First-principles data

## monoclinic ZrO$_2$, substitutional Ga impurity at the Zr site complexed with a substitutional N impurity at the O site, lowest-energy configuration for each charge state
r2SCAN results
remark: not checked against measurements
lowest principal value of the force dipole tensor at defect charge q = +2, Fermi level at the top of the valence band (positive when it dilates the crystal): -2.4 eV
P$_2$ (principal elastic dipole components ordered P$_1$ ≤ P$_2$ ≤ P$_3$, positive = expansive), q = +2, E$_F$ = E$_{VBM}$: 3.7 eV
P$_{max}$(q = +2, E$_F$ = E$_{VBM}$), largest eigenvalue of the elastic dipole tensor (positive = expansion): 6.7 eV

## gallium nitride (GaN), substitutional F impurity at the N site complexed with a substitutional S impurity at the N site, lowest-energy configuration for each charge state
DD-r2SCAN results
remark: the pair may not be bound; not checked against measurements
lowest principal value of the force dipole tensor at defect charge q = +3, Fermi level at the top of the valence band (positive when it dilates the crystal): 18.6 eV
P$_2$ (principal elastic dipole components ordered P$_1$ ≤ P$_2$ ≤ P$_3$, positive = expansive), q = +3, E$_F$ = E$_{VBM}$: 29.8 eV
P$_{max}$(q = +3, E$_F$ = E$_{VBM}$), largest eigenvalue of the elastic dipole tensor (positive = expansion): 30.0 eV

## Si, substitutional Zn complexed with the Co interstitial, lowest-energy configuration for each charge state
HSE06 results
lowest principal value of the force dipole tensor at defect charge q = -1, Fermi level at the top of the valence band (positive when it dilates the crystal): 2.3 eV
P$_2$ (principal elastic dipole components ordered P$_1$ ≤ P$_2$ ≤ P$_3$, positive = expansive), q = -1, E$_F$ = E$_{VBM}$: 2.3 eV
P$_{max}$(q = -1, E$_F$ = E$_{VBM}$), largest eigenvalue of the elastic dipole tensor (positive = expansion): 4.7 eV

## α-quartz SiO2 (P3221), Mg on Si's site next to interstitial Na, in its lowest form at each charge
r2SCAN results
remark: the supercell may bias an open shell's anisotropy; depends on the cell's size; not checked against measurements
lowest principal elastic dipole moment at charge 0 (positive sign: defect expands the lattice): -1.0 eV
intermediate eigenvalue of the elastic dipole tensor in charge state 0 (positive for lattice expansion): 8.0 eV
maximum eigenvalue of the elastic dipole tensor P$_{ij}$ for q = 0 (positive = expansive): 16.6 eV

## alpha-Al$_2$O$_3$ (No. 167), substitutional C impurity at the O site complexed with a substitutional N impurity at the O site, lowest-energy configuration for each charge state
r2SCAN results
remark: not checked against measurements
lowest principal value of the force dipole tensor at defect charge q = -1, Fermi level at the top of the valence band (positive when it dilates the crystal): -3.3 eV
P$_2$ (principal elastic dipole components ordered P$_1$ ≤ P$_2$ ≤ P$_3$, positive = expansive), q = -1, E$_F$ = E$_{VBM}$: 18.5 eV
P$_{max}$(q = -1, E$_F$ = E$_{VBM}$), largest eigenvalue of the elastic dipole tensor (positive = expansion): 22.2 eV

## 3C-SiC (F-43m), Al on Si's site next to B on C's site, in its lowest form at each charge
HSE06 results
remark: not checked against measurements
lowest principal elastic dipole moment at charge 0 (positive sign: defect expands the lattice): 2.5 eV
intermediate eigenvalue of the elastic dipole tensor in charge state 0 (positive for lattice expansion): 16.9 eV
maximum eigenvalue of the elastic dipole tensor P$_{ij}$ for q = 0 (positive = expansive): 16.9 eV

## m-HfO$_2$, substitutional Ba impurity at the Hf site complexed with a substitutional Si impurity at the Hf site, lowest-energy configuration for each charge state
HSE06 results
remark: not checked against measurements
lowest principal value of the force dipole tensor at defect charge q = -2, Fermi level at the top of the valence band (positive when it dilates the crystal): 0.3 eV
P$_2$ (principal elastic dipole components ordered P$_1$ ≤ P$_2$ ≤ P$_3$, positive = expansive), q = -2, E$_F$ = E$_{VBM}$: 10.3 eV
P$_{max}$(q = -2, E$_F$ = E$_{VBM}$), largest eigenvalue of the elastic dipole tensor (positive = expansion): 31.4 eV

## ZrSiO4 (I41/amd), F on O's site next to Y on Zr's site, in its lowest form at each charge
r2SCAN results
remark: not checked against measurements
lowest principal elastic dipole moment at charge 0 (positive sign: defect expands the lattice): 9.4 eV
intermediate eigenvalue of the elastic dipole tensor in charge state 0 (positive for lattice expansion): 10.9 eV
maximum eigenvalue of the elastic dipole tensor P$_{ij}$ for q = 0 (positive = expansive): 14.2 eV

## Ge, substitutional Tc, lowest-energy configuration for each charge state
r2SCAN results
lowest principal elastic dipole moment at charge 0 (positive sign: defect expands the lattice): -0.3 eV
intermediate eigenvalue of the elastic dipole tensor in charge state 0 (positive for lattice expansion): -0.3 eV
maximum eigenvalue of the elastic dipole tensor P$_{ij}$ for q = 0 (positive = expansive): 0.5 eV

## HfZrO4 (Pc), La on Zr's site next to Ti on Hf's site, an ordered alloy, in its lowest form at each charge
r2SCAN results
remark: not checked against measurements
lowest principal value of the force dipole tensor at defect charge q = -1, Fermi level at the top of the valence band (positive when it dilates the crystal): 9.8 eV
P$_2$ (principal elastic dipole components ordered P$_1$ ≤ P$_2$ ≤ P$_3$, positive = expansive), q = -1, E$_F$ = E$_{VBM}$: 12.8 eV
P$_{max}$(q = -1, E$_F$ = E$_{VBM}$), largest eigenvalue of the elastic dipole tensor (positive = expansion): 18.2 eV